Simulation summary

compound & space group & system & method & result \\
\hline
Sr₄MgV₃O₁₃ & P1̄, no. 2 & (010) facet, on: anion & r2SCAN+U & adsorption energy of atomic hydrogen on a surface anion -2.72 eV \\
SrCa2GeSe2S2 & Cm & - & r2SCAN+rVV10 & mean atomic volume 25.6 A^3/atom \\
ThRu₂Si₂ & I4/mmm, no. 139 & (105) facet & r2SCAN+rVV10 & specific surface energy 2.16 J/m² \\
Ca₈Ni₁₅O₂₁(BO₅)(O₂)₇ & P1, no. 1 & - & r2SCAN+U & shear modulus 35 GPa; Young's modulus of elasticity 94 GPa \\